crystal  symmetry  case  functional  result
CoCuSb2  P-3m1  -  r2SCAN + SOC  orbital moments (spins along a, Co) 0.027 μB
Mn<sub>5</sub>Ir  Amm2, no. 38  -  DFT (r2SCAN)  field gradient Vzz (Ir) 11.3 ×10²¹ V/m²; field gradient's asymmetry (Ir) 0.02; quadrupole coupling size (Ir) 224 MHz; highest NQR line (Ir) 112 MHz
GaAlN2  I-42d  -  DFT (r2SCAN)  refractive indices for light polarised (across c) 2.195; refractive indices for light polarised (along c) 2.194
Fe<sub>2</sub>Rh<sub>5</sub>Al  Pbam, no. 55  -  r2SCAN + SOC  magnetic anisotropy constant 0.83 MJ/m³; magnetic anisotropy energy 0.28 meV per magnetic atom; magnetic anisotropy field 2.0 T; magnetic hardness parameter 0.98; bound on the energy product 216 kJ/m³
CaAl<sub>2</sub>Se<sub>2</sub>S<sub>2</sub>  Cccm, no. 66  -  DFT (r2SCAN)  electron polaron mass 1.4 m_e
Y<sub>3</sub>ScS<sub>6</sub>  P2<sub>1</sub>/m, no. 11  -  r2SCAN + SOC  undoped Seebeck coefficient (third, 600 K) 35 μV/K
HfRh<sub>3</sub>B  Pm-3m, no. 221  holes in the valence band  HSE06 + SOC  Seebeck coefficient at 300 K (doping 1e+18 per cm³) 15 μV/K; Seebeck coefficient at 300 K (doping 1e+19 per cm³) 234 μV/K; Seebeck coefficient at 300 K (doping 1e+20 per cm³) 240 μV/K; Seebeck coefficient at 300 K (doping 1e+21 per cm³) 73 μV/K
Bi<sub>2</sub>NiInO<sub>6</sub>  Pc, no. 7  -  r2SCAN+U  rms displacement at 298 K (Bi, a) 0.072 Å; rms displacement at 298 K (Bi, b) 0.072 Å; rms displacement at 298 K (Bi, c) 0.081 Å; rms displacement at 298 K (Ni, a) 0.068 Å; rms displacement at 298 K (Ni, b) 0.074 Å; rms displacement at 298 K (Ni, c) 0.067 Å